Calculated properties

- Cu2MgSiS4 in Pmn21, (010) surface, ending in 2 S over 2 Cu, from the bulk band edges: hybrid DFT (HSE06) E_vac − E_CBM 2.88 eV
- Y5Pt2Sb in I4/mcm, no. 140, (001) surface, top layer Sb, then 2 Y: DFT (r2SCAN) work function Φ 4.46 eV